Calculated properties

Q: What does r2SCAN meta-GGA give for cubic FeCo (Fd-3m, no. 227) (calculated at 600 K) (remark: metallic, and in good metals electrons carry most of the heat; by PBEsol, their part is 270 W/(m K) at 300 K; the lattice part leaves out scattering by electrons, so may be too high)?
A: The κ_lat is 29 W/(m K), the lattice contribution to thermal conductivity in the isotopically pure limit is 29 W/(m K), the κph with boundary scattering for 100 nm grains is 23 W/(m K), the lattice heat diffusivity is 8.1 mm²/s, the isochoric volumetric heat capacity is 3.56 MJ/(m³ K) and the anharmonic linewidth/frequency (heat-capacity-weighted, %) is 0.63.

Q: What does r2SCAN meta-GGA give for trigonal CaHfWO6 (P-31c, no. 163) (calculated at 300 K)?
A: The κL along a is 5.4 W/(m K), the phonon thermal conductivity along b is 5.4 W/(m K) and the κL along c is 2.5 W/(m K).

Q: What does r2SCAN meta-GGA give for tetragonal Cu6TaNbS8 (P-4m2, no. 115) (calculated at 300 K)?
A: The κL along a is 4.0 W/(m K), the phonon thermal conductivity along b is 4.0 W/(m K) and the κL along c is 4.1 W/(m K).

Q: What does r2SCAN meta-GGA give for benitoite-type BaTiSi3O9 (calculated at 600 K)?
A: The κ_lat is 2.0 W/(m K), the lattice contribution to thermal conductivity in the isotopically pure limit is 2.0 W/(m K), the κph with boundary scattering for 100 nm grains is 1.9 W/(m K), the lattice heat diffusivity is 0.75 mm²/s, the isochoric volumetric heat capacity is 2.69 MJ/(m³ K) and the anharmonic linewidth/frequency (heat-capacity-weighted, %) is 4.2.